{"formula": "Ge2PrZn2", "sg": "I4/mmm", "xc": "r2SCAN", "enthalpy of formation [eV/atom]": -0.5}
{"formula": "Ag2GeIn2S6", "sg": "Cc", "xc": "HSE06", "HSE06 minimum same-k energy spacing from the lowest conduction band to the next near the conduction band minimum (up to 5 eV) [eV]": 0.83}
{"formula": "GeSc2Te", "sg": "R-3m", "xc": "r2SCAN+rVV10", "enthalpy of formation [eV/atom]": -1.2}
{"formula": "Co2Ga3Th", "sg": "P6/mmm", "xc": "r2SCAN", "theoretical band gap Eg [eV]": 0.0}
{"formula": "Mn2Nb", "sg": "P63/mmc", "case": "u: 5.7, j: 0.76, double counting: fixed, bands: r2scan, kelvin: 600, wavelength: 5000", "xc": "r2SCAN+DMFT at 600 K with U = 5.7 eV, J = 0.76 eV and a fixed double counting, paramagnetic, from the conductivity under 0.5 eV", "DMFT plasma frequency from the optical conductivity below 0.5 eV [eV]": 4.57}
{"formula": "I3NaO8", "sg": "P-4", "xc": "r2SCAN", "mean atomic volume [A^3/atom]": 16}
{"formula": "Ac3Mg2Zn9", "sg": "Immm", "xc": "r2SCAN+rVV10, with independent particles", "extinction coefficient κ of the film at a wavelength of 365 nm": 3.20, "real part of the film's complex refractive index at 365 nm": 1.75}
{"formula": "(010) Li4MnSe7Sn2 surface", "sg": "Cc", "xc": "r2SCAN", "surface energy γ [J m⁻²]": 0.4}
{"formula": "AgCuHgS4Si", "sg": "I-4", "xc": "r2SCAN+rVV10", "bulk modulus B0 [GPa]": 74}
{"formula": "potassium bromate (KBrO3)", "sg": "R3m", "xc": "HSE06", "theoretical minimum direct band gap [eV]": 5.19}
{"formula": "popovite (As2Cu5O10)", "xc": "r2SCAN+U", "bulk modulus B0 [GPa]": 92}
{"formula": "Ag2BGaSe4", "sg": "I-4", "xc": "r2SCAN with the gap of HSE06, with independent particles", "extinction coefficient κ of the film at a wavelength of 193 nm": 1.78, "real part of the film's complex refractive index at 193 nm": 2.34}
{"formula": "barium yttrium oxide (BaY2O4)", "sg": "Pnma", "observed": "thermal conductivity = 3.1 W/(m K) (orthorhombic, 298 K)", "xc": "Slack's formula on r2SCAN's elastic constants", "lattice thermal conductivity at 300 K from the Slack model [W/m·K]": 4.7}
{"formula": "Br2Cl2Nb", "sg": "Immm", "xc": "r2SCAN+rVV10", "mean atomic volume [A^3/atom]": 27}
{"formula": "Ag3F6Zn", "sg": "P21/c", "xc": "r2SCAN", "mean atomic volume [A^3/atom]": 14}
{"formula": "barium cobalt niobate (Ba3CoNb2O9)", "sg": "P-3m1", "xc": "r2SCAN", "mean atomic volume [A^3/atom]": 14}
{"formula": "A15 triniobium aluminide", "xc": "r2SCAN, from the Fermi surface", "mean intraband plasma frequency [eV]": 4.36}
{"formula": "Magnéli phase tetratitanium heptaoxide", "observed": "formation enthalpy = -3389.6 kJ/mol (298 K)", "xc": "r2SCAN", "enthalpy of formation [eV/atom]": -3.3}
{"formula": "Ca2ScPt7As3", "sg": "I-4m2", "xc": "the Boltzmann equation for a metal (r2SCAN, scaled by Ziman's formula, with PBEsol's spin-orbit correction)", "r2SCAN Ziman electron-phonon resistivity at 77 K, SOC-corrected where applicable [μΩ cm]": 11.48}
{"formula": "η-carbide-type Co3NW3", "xc": "r2SCAN+DMFT at 600 K with a fixed double counting, paramagnetic, with an assumed rate for phonons", "remark": "with mostly assumed scattering", "dc resistivity ρ at T = 600 K (DMFT) [μΩ cm]": 66, "Seebeck coefficient S of the paramagnetic phase at T = 600 K from DMFT [μV/K]": -1}
{"formula": "BiCuOTe", "sg": "P4/nmm", "xc": "r2SCAN", "mean atomic volume [A^3/atom]": 20}
{"formula": "OSb2Se2", "sg": "P4/nmm", "xc": "HSE06+D3", "enthalpy of formation [eV/atom]": -0.5}
{"formula": "CrLu3Mg2S8", "sg": "R-3m", "xc": "Boltzmann equation in r2SCAN", "remark": "without scattering by spins", "highest-to-lowest directional ratio of lattice thermal conductivity κl at 300 K obtained by solving the BTE with r2SCAN force constants": 1.17, "lowest directional κL at 300 K (r2SCAN, phonon BTE) [W/m·K]": 7.67, "mean phonon thermal conductivity at 300 K calculated with the r2SCAN functional [W/m·K]": 8.6}
{"formula": "Th4CN3", "sg": "I4/mmm", "xc": "r2SCAN", "net magnetization [μB/atom]": 0.0}
{"formula": "Ca2O8Pt3", "sg": "R-3m", "xc": "HSE06", "theoretical band gap Eg [eV]": 2.9}
{"formula": "Lu3OZr", "sg": "Pm-3m", "xc": "r2SCAN+rVV10", "net magnetization [μB/atom]": 0.0}
{"formula": "AlSnV4", "sg": "Cmmm", "xc": "LDA", "G [GPa]": 99, "Young modulus [GPa]": 250}
{"formula": "CuMg2Sc", "sg": "I4/mmm", "xc": "r2SCAN", "net magnetization [μB/atom]": 0.0}
{"formula": "trirutile Al2O6Te", "xc": "r2SCAN", "a-axis lattice thermal conductivity at 300 K (r2SCAN, phonon BTE) [W/m·K]": 31.07, "b-axis κl at T = 300 K obtained by solving the BTE with the r²SCAN functional [W/m·K]": 31.07, "lattice thermal conductivity along the c axis at 300 K (BTE, r2SCAN) [W/m·K]": 35.64, "mean free path above which phonons carry half of the heat at 300 K (Boltzmann transport, r²SCAN) [nm]": 96.5, "average lattice thermal conductivity κL at 300 K without isotope scattering (Boltzmann transport equation, r2SCAN) [W/m·K]": 33.74, "4-phonon to total scattering rate ratio for heat-carrying modes (phonon BTE, r2SCAN, 300 K) [%]": 1.7}
{"formula": "antiperovskite CEr3Tl", "sg": "Pm-3m", "xc": "Boltzmann equation in r2SCAN", "remark": "without scattering by electrons; metallic, and in good metals electrons carry most of the heat; the lattice part leaves out scattering by electrons, so may be too high", "highest-to-lowest directional ratio of lattice thermal conductivity κl at 300 K obtained by solving the BTE with r2SCAN force constants": 1.00, "lowest directional κL at 300 K (r2SCAN, phonon BTE) [W/m·K]": 5.26, "mean phonon thermal conductivity at 300 K calculated with the r2SCAN functional [W/m·K]": 5.26}
{"formula": "AlDy3S6", "sg": "Cmc21", "xc": "r2SCAN", "mean atomic volume [A^3/atom]": 23}
{"formula": "wurtzite-stannite copper cadmium germanium sulfide", "sg": "Pmn21", "xc": "AMSET without the carriers' screening of phonons (r2SCAN's bands fitted to HSE06's, with spin-orbit coupling)", "hole mobility at 600 K (AMSET) [cm²/Vs]": 12, "(S²σ)_max for hole doping (AMSET, T = 600 K) [μW/(cm K²)]": 14.9, "thermoelectric power from AMSET for 10¹⁹ holes/cm³ at 600 K [μV/K]": 458, "figure of merit zT at 600 K and optimal hole doping, using an assumed value of κl": 0.57, "AMSET hole mobility along the second-best axis at 600 K [cm²/Vs]": 10, "hole POP scattering rate at 600 K (undoped crystal) [per ps]": 126.6}